formula & space group & case & theory & remark & E$_{vac}$ − E$_{VBM}$ [eV] \\
\hline
Y$_{2}$ScN$_{3}$ (11-20) & #164 & 10.0 Å thick film & DFT (PBEsol) & - & 3.01 \\
CoTeI & - & sheet & hybrid DFT (HSE06) & - & 5.33 \\
Cs$_{3}$BAs$_{2}$ (110) & #15 & 20.2 Å thick film & DFT (LDA) & - & 2.57 \\
dysprosium oxide fluoride (DyOF) & #166 & (0001) surface, 6.3 Å thick film & DFT (r2SCAN) & - & 4.97 \\
SiS2 & Pna21 & (010) surface, 11.6 Å film & DFT (LDA) & - & 6.89 \\
rubidium hydrogen sulfide (RbHS) & #63 & (100) surface, 12.2 Å thick film & DFT (r2SCAN) & - & 4.48 \\
NaCdSbS$_{3}$ (001) & #15 & 16.5 Å thick film & DFT (PBEsol) & - & 4.70 \\
Yb$_{2}$OS$_{2}$ (010) & #14 & 10.0 Å thick film & DFT (r2SCAN) & 4f levels left out & 6.06 \\
InSiTe$_{3}$ & - & two-dimensional structure & HSEsol & - & 5.72 \\
chalcopyrite CuGaSe2 & I-42d & (110) surface, 5.9 Å film & HSEsol & - & 6.08 \\
LaZnPS (11-20) & #166 & 6.5 Å thick film & DFT (PBEsol) & - & 4.29 \\
yttrium orthotantalate (YTaO$_{4}$) & #31 & (100) surface, 7.1 Å thick film & DFT (r2SCAN) & - & 5.88 \\